Computed values

Crystal	Case	Functional	Remark	ΔEB(In 1s, initial state) with respect to the pristine-film In average [eV]	In 1s binding energy shift in the initial-state approximation, relative to the same atom without the defect [eV]
amorphous InGaZnO4 (cooled at 3 K/ps)	In atom (bonded to 6 O; 3.25 Å from the defect) at an O vacancy (charge +2; the missing O was bonded to 3 Ga; nearest metals Ga at 1.7 Å, Ga at 2.1 Å, Ga at 2.7 Å, Ga at 2.7 Å and In at 3.3 Å)	r²SCAN	not checked against measurements; a learned potential made the glass; includes a lasting rearrangement of the glass; without the cell's charged background, about 0.2 eV higher per unit of positive charge; with the core hole its sign may differ	-0.14	0.12
a-In2O3	In atom (bonded to 6 O; 3.73 Å from the defect) at interstitial H (charge -1; as H on metal; nearest metals In at 1.8 Å, In at 2.0 Å, In at 2.5 Å, In at 3.3 Å and In at 3.7 Å)	r²SCAN	not checked against measurements; a learned potential made the glass; usually not the lowest form at this charge; without the cell's charged background, about 0.2 eV higher per unit of positive charge; with the core hole its sign may differ	-0.51	-0.17
In-Ga-Zn oxide (amorphous, 3:1:2 metal atomic ratio)	In atom (bonded to 6 O; to 5 O without the defect; 2.82 Å from the defect) at interstitial H (charge -1; as a hydroxyl; nearest metals Zn at 2.4 Å, Zn at 2.4 Å, Zn at 2.5 Å, In at 2.8 Å and In at 2.9 Å)	r²SCAN	not checked against measurements; a learned potential made the glass; metals trap two of the electrons, and in HSE06 such forms are almost never as stable as charge +1; without the cell's charged background, about 0.2 eV higher per unit of positive charge; with the core hole its sign may differ	-0.54	-0.23
In-Ga-Zn oxide (amorphous, 4:1:1 metal atomic ratio)	In atom (bonded to 5 O; to 6 O without the defect; 2.28 Å from the defect) at an O vacancy holding one H (charge +1; as H on metal; the missing O was bonded to 1 In and 2 Ga; nearest metals Ga at 1.8 Å, In at 2.3 Å, Ga at 2.7 Å, In at 3.6 Å and In at 3.6 Å)	r²SCAN	not checked against measurements; a learned potential made the glass; without the cell's charged background, about 0.2 eV higher per unit of positive charge; with the core hole its sign may differ	0.50	0.32
In-Ga-Zn oxide (amorphous, 10:1:1 metal atomic ratio)	In atom (bonded to 6 O; 3.41 Å from the defect) at interstitial H (charge -1; as a hydroxyl; nearest metals Ga at 2.4 Å, In at 2.8 Å, In at 3.0 Å, In at 3.1 Å and In at 3.1 Å)	r²SCAN	not checked against measurements; a learned potential made the glass; metals trap two of the electrons, and in HSE06 such forms are almost never as stable as charge +1; includes a lasting rearrangement of the glass; without the cell's charged background, about 0.2 eV higher per unit of positive charge; with the core hole its sign may differ	-0.36	0.07
In-Ga-Zn oxide (amorphous, 2:1:2 metal atomic ratio)	In atom (bonded to 6 O; 3.28 Å from the defect) at an O vacancy (charge +2; the missing O was bonded to 3 In and 1 Zn; nearest metals In at 2.1 Å, Zn at 2.1 Å, In at 2.3 Å, In at 2.7 Å and In at 3.3 Å)	r²SCAN	not checked against measurements; a learned potential made the glass; without the cell's charged background, about 0.2 eV higher per unit of positive charge; with the core hole its sign may differ	0.18	0.15